Computed values

compound, symmetry, case, method, calculated E_gap [eV], experiment
Y2PCl3, P4/mmm, -0.75% biaxial strain in the (100) plane, DFT-PBE, 0.00, -
tetragonal Ga1 Nb1 O7 Sr3, No. 107, (001) plane strained biaxially by -1%, DFT-PBEsol, 0.52, -
rhombohedral bismuth(III) sulfide (Bi2S3), No. 166, "+1.5% (0001) biaxial strain, out-of-plane dimension fixed", rev-vdW-DF2, 0.56, unstrained Bi2S3 (Pnma): band gap = 1.3 eV (direct)
monoclinic Cu4 Ni3, No. 12, -, DFT-PBE, 0.00, -